First-principles data

compound  space group  system  method  density of states within about 0.4 eV of the Fermi level [states/eV per atom]  net spin moment of the cell [μB]  largest spin moment on one atom [μB]
tetragonal ScMnFe2C (scandium manganese iron carbide)  P4/mmm  neutral V_{C} center, calculated in a cell of 40 atoms  PBEsol  1.113  0.040  2.164